Calculated properties

According to r²SCAN with half a core hole, an O atom (neighbours Ga at 1.79 Å (which has 4 O), Ga at 1.87 Å (5 O), Zn at 1.91 Å (4 O)) in low-density amorphous InGaZnO4 (5.24 g/cm³) (defect-free, melt-quenched sample 3, broadened by 1 eV, energy scale aligned to the experimental peak of ZnO) (remark: such values missed their lab check; a learned potential made the glass) has an O K-edge onset energy (σ = 0.25 Mb) of 533.07 eV, an E_centroid (O K-edge XAS, 528–548 eV) of 539.48 eV, an O K-edge XAS peak position (1st of 2 peaks) of 535.4 eV and an O K-edge XAS peak position (peak 2 of 2) of 538.1 eV.